{"compound": "Ga dangling bond (backed by two As and one O) with Ge in place of the Ga near the interface of Al2O3 on Ga-terminated GaAs(001)", "system": "0.7 Å below interface 1 on the GaAs side, top Al2O3/cation-terminated GaAs(001) interface", "method": "HISS", "remark": "one site in one model; the same calculation in HSE06 missed its lab check", "+1/0 trap level above the GaAs valence band edge [eV]": 0.22}
{"compound": "arsenic vacancy (V_As) in the vicinity of the HfO2/GaAs(110) interface", "system": "depth 5.0 Å into GaAs from interface 1 (top GaAs(110)/HfO2 interface), bonded to 4 Ga", "method": "HISS", "remark": "one site in one model; one charge is only metastable; the same calculation in HSE06 missed its lab check", "+2/+1 trap level above the GaAs valence band edge [eV]": -0.01}
{"compound": "an As vacancy near the interface of pseudomorphic In0.5Ga0.5P on GaAs(001)", "system": "2.1 Å into the GaAs from interface 1, at a site bonded to 4 Ga", "method": "DFT-r2SCAN", "remark": "one site in one model; a metastable level in HSE06; the defect moves or rebonds away from this site; includes a wider rearrangement of the stack; not converged with the cell's size; the same calculation in HSE06 missed its lab check", "-2/-3 trap level above the GaAs valence band edge [eV]": 0.56}